Simulation summary

When Cs<sub>2</sub>Ni<sub>2</sub>W<sub>3</sub>O<sub>12</sub> in P2<sub>1</sub>3, #198 (temperature: 200) is calculated with r²SCAN+U, the share of the heat-carrying phonons' scattering that is by four-phonon collisions at 200 K by the Boltzmann equation in r2SCAN+U is 22.0 % and the free path beyond which half of the heat is carried at 200 K by the Boltzmann equation in r2SCAN+U is 32.3 nm.